formula & symmetry & system & theory & remark & substitutional energy [eV] \\
\hline
VPt3 & Pm-3m & Na substituting for Pt, 1 in 24 & r2SCAN & - & 1.59 \\
TaSn2PtSe8 & P3m1, no. 156 & S-for-Se substitution (SSe) (site 5 of 8), site fraction 1/32 & vdW-DF-cx & doubtful: it includes the strain energy of another functional's geometry & -0.16 \\
Zr2InN MAX phase & - & C-for-N substitution (CN), site fraction 1/8 & HSE06 & - & 1.13 \\
elpasolite Cs2NaErCl6 & - & Sc-for-Er substitution (ScEr), site fraction 1/4 & PBEsol & doubtful: the cells may be in different spin or electronic states, so their differences needn't come from the stated change & -0.64 \\
Sr4N2BrI & R-3m & P substituting for N, 1 in 8 & r2SCAN & - & -0.56 \\
ZnTa2N4 & I41/amd, no. 141 & Ga-for-Zn substitution (GaZn), site fraction 1/4 & r2SCAN+D3(BJ)-ATM & - & -0.49 \\
A15 Cr3Rh & - & vanadium-for-Cr substitution, site fraction 1/24 & r2SCAN & doubtful: it includes the strain energy of another functional's geometry & -3.68 \\
V2MoB6 & P6/mmm, no. 191 & Mn-for-vanadium substitution (Mn_{V}), site fraction 1/6 & MACE-MPA-0 (machine-learned potential) & - & 1.21 \\
In8PAs7 & Cm & Sn substituting for In (site 5 of 8), 1 in 16 & MACE-MPA-0 (machine-learned potential) & - & 0.73 \\
Ga4Al2P3As3 & P-4m2, no. 115 & Sn-for-Ga substitution (SnGa) (site 1 of 2), site fraction 1/16 & HSE06 & doubtful & 2.05 \\
Ti3Pd5 & P4/mmm, no. 123 & Ta-for-Ti substitution (TaTi) (next to 9 Pd and 5 Ti), site fraction 1/12 & HSE06 & - & 0.87 \\
Sr3CaHf4O12 & Pm, no. 6 & Sc-for-Hf substitution (ScHf) (site 2 of 2), site fraction 1/8 & PBEsol & - & 2.85 \\